Calculated properties

We ran PBE on a (010) slab of InSc4N5 (space group Immm, no. 71) (4.6 Å thick film) and found that its electron affinity is 2.79 eV.
When Bi substituting for Ti in a sheet of TiSe2 (25% Bi) is calculated with r2SCAN+rVV10, the E_vac − E_F is 5.84 eV.
We ran PBE on a neutral missing Sn atom in stannite-type SnCdCu2Se4 (32-atom supercell) (remark: doubtful) and found that its net spin magnetic moment per cell is 0.000 μB.
When CuRbBr3 (space group Pbcn, no. 60) is calculated with PBEsol (remark: not the ground state), the near-Fermi-level density of states (DOS, window half-width ≈ 0.4 eV) is 0.449 states/eV per atom, the spin polarization near E_F is -13.21 % and the maximum local spin moment is 0.345 μB.
We ran PET-OMat-S (machine-learned potential) on a (10-10) slab of wurtzite AlSb (11.4 Å thick film) and found that its specific surface energy is 0.48 J/m^2.
We ran PBEsol+D3(BJ) on N substituting for C (next to 2 C and 2 Si) in SiC (space group Cm, no. 8) (site fraction 1/15) (remark: doubtful: it includes the strain energy of another functional's geometry) and found that its substitution energy is -1.15 eV.
When a sheet of BiSb3Se3Te3 (space group Cm) (2 layers) is calculated with SCAN, the electron affinity is 4.73 eV.
When a (001) slab of rutile TiO2 (space group P42/mnm, no. 136) (7.4 Å thick film) is calculated with PBEsol, the electron affinity is 4.16 eV. Measurements on TiO2 (rutile, P42/mnm) find an electron affinity of 4 eV.
When a (11-20) slab of LuYO3 (space group P63/mmc, no. 194) (7.3 Å thick film) is calculated with AM05, the IP is 4.21 eV.
We ran vdW-DF-cx on a neutral H interstitial in WMoSe4 (space group P-6m2) (24-atom cell) (remark: doubtful) and found that its net spin magnetic moment per cell is 0.258 μB and its maximum local spin moment is 0.054 μB.
We ran PBEsol on the (100) surface of Ag2GeO3 (space group Pmmn) (4.6 Å film) and found that its average nearest-neighbor distance is 1.884 Å, its z_max − z_min of the slab's atomic positions is 3.259 Å and its smallest interatomic separation is 1.717 Å.
We ran rev-vdW-DF2 on NbTaS2Se2 (space group P-6m2, no. 187) (remark: doubtful) and found that its near-Fermi-level density of states (DOS, window half-width ≈ 0.4 eV) is 0.670 states/eV per atom.